Simulation summary

Formula; System; Theory; avg. d(Ni–N_ligand) [Å]; ⟨r(Ni–OH2)⟩ [Å]; H-bond count with outer waters (solute as donor); n_HB accepted from outer-shell waters
[Ni(C2H3N)(H2O)5]2+ (solvent: water); "octahedral, triplet, ligand bound by 1 N; ligand, in any protonation state: acetonitrile"; B3LYP-D4/C-PCM with 12 explicit outer waters; 2.053; 2.095; 9; 1